1. MoSi2O7 [P4bm]: r2SCAN+rVV10 net magnetic moment μ 0.0 μB per atom
2. tetragonal VTi2MgN4 [I-4m2, #119]: GGA-PBEsol calculated bandgap energy 0.0 eV
3. monoclinic Sn4Mn3Li8O15 [C2/m, #12]: r2SCAN+U net moment per magnetic atom from an unconstrained noncollinear calculation 0.00 μ_B
4. Rb2CrS2 [Immm]: r2SCAN+rVV10 max. atomic moment 3.35 μ_B, saturation magnetisation μ_0M_s 0.00 T, energy of the lowest non-ferromagnetic order relative to the ferromagnetic state -2 meV per magnetic atom
5. CdGeN2 [I-42d], light: 520, lifetime: 1, gap: HSE06, bands: semilocal, hole mobility: 8: a photovoltaic cell's simulation (drift-diffusion from r2SCAN+rVV10 and HSE06, with an input set by hand) (remark: with an input set by hand) laser power converter efficiency at a wavelength of 520 nm 50.8 %, Voc (520 nm laser) 1.59 V, short-circuit current density Jsc normalized to laser irradiance at 520 nm 411 mA/W, PV cell fill factor under monochromatic laser light at 520 nm 78 %
6. triclinic AlTiY2 [P1, #1]: r²SCAN density 4.31 g/cm3, signed distance to the hull of all other phases (positive above) 41 meV per atom, cohesion energy 4.35 eV/atom, DOS at EF 0.83 per eV per atom
7. tetragonal LiBe4H21B4 [P-4, #81]: r2SCAN, harmonic min ω_opt(Γ) (r2SCAN, < 0 if imaginary) 51 cm⁻¹, highest optical phonon frequency at the Gamma point calculated with r2SCAN without LO/TO splitting 2604 cm⁻¹, r2SCAN frequency of the softest cell-doubling mode (imaginary shown as negative) 15 cm⁻¹, r2SCAN imaginary soft-mode frequency (most negative value, 0 if none) 0 cm⁻¹, r²SCAN maximum phonon frequency ω_max 2605 cm⁻¹, r2SCAN phonon frequency averaged over all modes 1072 cm⁻¹
8. CoSbO3 [Pc]: r2SCAN+U+rVV10 calculated bandgap energy 2.4 eV
9. orthorhombic TiZn3O5 [Pmma, #51]: r²SCAN formation enthalpy -2.2 eV/atom
10. hexagonal Ga4Mg7 [P-6m2, #187], (10-11) slab: r²SCAN surface energy γ 0.7 J/m²
11. orthorhombic NbTe5 [Cmcm, #63]: r2SCAN+rVV10 V/N 32 A^3/atom
12. Er2Mn3Ru4B6 [R-3m]: r²SCAN (remark: 4f moments left out) max. atomic moment 3.80 μ_B, saturation magnetisation μ_0M_s 0.00 T, absolute spin polarisation at the Fermi level 0.00 %, energy of the lowest non-ferromagnetic order relative to the ferromagnetic state -92 meV per magnetic atom
13. orthorhombic Ir4OsRu2Re [Amm2, #38]: r²SCAN elastic shear modulus 201 GPa, Young modulus 513 GPa
14. tetragonal Ga2Mg3N4 [P42/n, #86]: r²SCAN formation enthalpy -0.7 eV/atom
15. FeNiSi [Pnma], no spin: r²SCAN V/N 10 A^3/atom
16. monoclinic Sc2FeCuO6 [C2/m, #12]: r2SCAN+U net magnetic moment μ 0.0 μB per atom
17. monoclinic ZnAg2SiO4 [Pc, #7]: HSE06 calculated bandgap energy 2.2 eV
18. monoclinic VOF [P21, #4]: r2SCAN+U formation enthalpy -2.8 eV/atom
19. NiSc2Se5 [P1]: r2SCAN+rVV10 V/N 23 A^3/atom
20. rhombohedral SnCrSrAs2 [R-3m, #166]: r²SCAN (remark: the magnetic order is undecided) net magnetic moment μ 0.8 μB per atom
21. monoclinic AlLuB2O6 [C2/c, #15]: r²SCAN formation enthalpy -3.1 eV/atom
22. FeVO4 [Cmcm]: a test of r2SCAN+U's magnetic order (no splitting calculated) average altermagnetic splitting ⟨ΔE⟩ from HSE06 0.000 eV
23. triclinic WSnO3 [P-1, #2]: r2SCAN+rVV10 net magnetic moment μ 0.0 μB per atom
24. orthorhombic AlNa3As2 [Ibam, #72]: diffusion Monte Carlo on cohesion (with LDA's fixed nodes) DMC cohesive energy 2.73 eV/atom